Calculated properties

Compound & Space group & Functional & Result \\
\hline
AgZn$_{2}$GaTe$_{4}$ & I$\bar{4}$2m, no. 121 & r2SCAN+rVV10 & rms thermal displacement of Ag atoms parallel to c at 298 K 0.153 Å; Ag RMS displacement ⊥ c at 298 K 0.151 Å; rms thermal displacement of Zn atoms parallel to c at 298 K 0.131 Å; Zn RMS displacement ⊥ c at 298 K 0.130 Å; rms thermal displacement of Ga atoms parallel to c at 298 K 0.109 Å; Ga RMS displacement ⊥ c at 298 K 0.116 Å \\
kyawthuite (BiSbO$_{4}$) & - & r2SCAN meta-GGA & Bi rms displacement from equilibrium along a, ⟨u_a²⟩^(1/2), at 298 K 0.083 Å; b-axis RMS displacement of Bi at 298 K 0.068 Å; rms thermal displacement of Bi atoms parallel to c at 298 K 0.080 Å; Sb rms displacement from equilibrium along a, ⟨u_a²⟩^(1/2), at 298 K 0.053 Å; b-axis RMS displacement of Sb at 298 K 0.057 Å; rms thermal displacement of Sb atoms parallel to c at 298 K 0.054 Å \\